Calculated properties

formula & symmetry & case & functional & remark & lowest optical phonon at the zone centre (negative if imaginary) [cm⁻¹] \\
\hline
KLiSnS2 & C2/m & at 2 GPa & DFT (PBEsol) & - & 24.42 \\
SSb₂SeTe & Cc, #9 & - & DFT-LDA & doubtful: it relaxed to a cell whose proportions differ from the given one's by over 8% & 46.85 \\